Calculated properties

Crystal, Symmetry, Case, Theory, Remark, Surface energy [J/m²]
ordered Sn0.5Ge0.5O2, P2/c, (011) surface, DFT (r2SCAN), -, 1.38
NbAlNa2O5, Ima2, (101) surface, DFT (r2SCAN), -, 1.20
RuLaB4, Pbam, (010) surface, DFT (r2SCAN), -, 2.14
TiMg2O3, P-1, (22-1) surface, DFT (r2SCAN), -, 1.20
ZnCuSc2, Fm-3m, (100) surface, r2SCAN+rVV10, -, 1.87
MnCdO3, Pnma, (010) surface, r2SCAN+U, may be polar, 1.32
Ca3SbBO3, P63/mmc, (0001) surface, DFT (r2SCAN), may be polar, 1.15
InNi2YO7, Imma, "(010) surface, spin-restricted", r2SCAN+U, -, 1.98
KYHf2N4, R-3m, (0001) surface, DFT (r2SCAN), may be polar, 1.86
Ru2Zr3Y2, C2/c, (510) surface, DFT (r2SCAN), -, 1.45
BiLiSe2, I41/amd, (100) surface, r2SCAN+rVV10, -, 0.31
Ni7Pt, Fm-3m, (110) surface, DFT (r2SCAN), -, 2.37
ZnSb2, Pbca, (210) surface, DFT (r2SCAN), -, 0.33
Lu2AsTe, P63/mmc, (10-10) surface, r2SCAN+rVV10, -, 1.06
LiTlS, P4/nmm, (001) surface, DFT (PBEsol), -, 0.09
Fe4PbSr6O10Cl6, P4/mmm, (001) surface, r2SCAN+U, -, 0.03